Simulation summary

| Crystal | Symmetry | Case | Method | Result |
|---|---|---|---|---|
| Cu2 S4 Te1 | - | atomically thin sheet | DFT (LDA) | electron affinity χ 5.57 eV |
| Pd1 Pt1 S2 | P$\bar{3}$m1, #164 | - | DFT-PBEsol | density of electronic states g(E) within roughly 0.2 eV on either side of the Fermi level 0.418 states/eV per atom; mean magnitude of the group velocity on the Fermi surface 3.724 10⁵ m/s |
| Cd1 Te2 Zn1 | P3m1, #156 | - | DFT-PBEsol | shear modulus (VRH average) 17.50 GPa; Hill-averaged Young's modulus 46.43 GPa; single-crystal elastic constant C11 67.42 GPa; single-crystal elastic constant C12 33.87 GPa; single-crystal elastic constant C13 28.30 GPa |
| O2 Sn1 Zn1 | P4mm, #99 | - | HSE06@PBE | calculated band-gap energy 2.20 eV |